Calculated properties

When the reaction O-H* + AlMe2(OiPr) → O-AlMe2* + iPrOH (first ligand exchange) on α-cristobalite SiO2(101) with a single-silanol surface concentration of 4.9 × 10¹⁴ cm⁻² (1.63 nm² cell) is calculated with transition-state theory on RPBE//r²SCAN+rVV10 (remark: r2SCAN+rVV10 missed its lab check on barriers; the products lie above the transition state), the base-10 logarithm of the forward reaction rate constant (s⁻¹) from the adsorbed complex at 100 °C is 10.7, the base-10 logarithm of the forward reaction rate constant (s⁻¹) from the adsorbed complex at 200 °C is 11.1, the base-10 logarithm of the forward reaction rate constant (s⁻¹) from the adsorbed complex at 300 °C is 11.3 and the base-10 logarithm of the forward reaction rate constant (s⁻¹) from the adsorbed complex at 400 °C is 11.5.
When the reaction Si-H* + TiCl4 → Si-TiCl3* + HCl (ligand exchange on a hydrogen-ended surface) on Si0.5Ge0.5(100)-(2×1), with one H on each dimer atom (1.22 nm² cell) is calculated with transition-state theory on HSE06-D3(BJ)//r²SCAN+rVV10 with a ωB97M-V cluster correction (remark: not checked against measurements; one random arrangement of the alloy), the log10 of the surface reaction rate constant in s⁻¹, starting from the adsorbed state, at 300 °C is -1.2 and the log10 of the surface reaction rate constant in s⁻¹, starting from the adsorbed state, at 400 °C is 0.9.
When the reaction GeH3* → GeH2* + H* (decomposition of an adsorbed fragment; the group's H moves to a surface Si atom that is two bonds from its site, and its Ge atom bonds to a surface Si atom that is bonded to its site) at the two atoms of one dimer (Si-GeH3 and Si-H) on otherwise clean Si(001)-2×1 under −3.0% in-plane strain (2.22 nm² cell) is calculated with transition-state theory on rev-vdW-DF2//r²SCAN+rVV10 (remark: r2SCAN+rVV10 missed its lab check on barriers; a bare dimer is flat rather than buckled in some state; a state with two lone dangling bonds may have a lower, spin-polarized form), the log k (base 10, s⁻¹), 400 °C is 7.1, the log k (base 10, s⁻¹), 600 °C is 8.4, the log k (base 10, s⁻¹), 800 °C is 9.3 and the log k (base 10, s⁻¹), 1000 °C is 9.8.